crystal & space group & case & method & remark & result & measured \\
\hline
Li2NdAgOTeS & Pmmn & - & r²SCAN+rVV10 & 4f moments left out & net magnetic moment μ 0.00 μ_B/atom & - \\
MnO7V2 & R-3 & - & r²SCAN+U & - & net magnetic moment μ 0.00 μ_B/atom & - \\
As2KLiMnO6 & P21 & - & r²SCAN+U & - & net magnetic moment μ 0.00 μ_B/atom & - \\
FeH14Si15 & P1 & - & HSE06 & - & calculated direct gap Eg^dir 2.05 eV & - \\
AgTaF8 & P-1 & - & HSE06 & - & calculated direct gap Eg^dir 1.86 eV; calculated band-gap energy (incl. SOC) 1.85 eV & - \\
O3-sodium cobalt oxide & R-3m & - & HSE06 & - & E_f -1.51 eV atom⁻¹ & - \\
Mg4NiRh6As6 & Im-3m & (211) surface & RPBE & - & energy of hydrogen adsorption with the revised Perdew–Burke–Ernzerhof (RPBE) functional -0.35 eV; E_ads of CH3 (RPBE) 0.98 eV; relative adsorption energy Ead(H) − Ead(CH3) at the RPBE level -1.33 eV & - \\
Bi3Na3S2Se4 & P-3m1 & - & HSE06 & - & calculated band-gap energy 1.43 eV & - \\
Ca3CuNi4O15Sr3 & P1 & - & HSE06 & - & calculated band-gap energy 2.24 eV & - \\
Al8C21Ti28 & P-3 & - & LDA & - & density 4.58 g/cc; energy above the lowest-energy combination of other phases 28 meV per atom; total density of states (TDOS) at EF 0.27 per eV per atom & - \\
Ba2IrO6Ta & Fm-3m & - & HSE06 & - & net magnetic moment μ 0.00 μ_B/atom & - \\
D022 TaAl3 & I4/mmm & (110) surface & r2SCAN & - & workfunction 4.03 eV & TaAl3 (phase not stated): work function 3 eV (1500 K, approximate) \\